compound & case & theory & remark & size of the quadrupole coupling C_Q of ¹⁷O (mean over the 3 sites where it's bonded to 2 In, 1 Ga and 1 Zn) [MHz] \\
\hline
InGaZnO₄ quenched into the amorphous state at 270 K ps⁻¹ & O atom (of those within 4 Å) whose 1s level changes most at an O vacancy holding one H (charge +1) & HSE06 on r2SCAN geometries & such values missed their lab check; a learned potential made the glass; some sites include a lasting rearrangement of the glass & 2.97 \\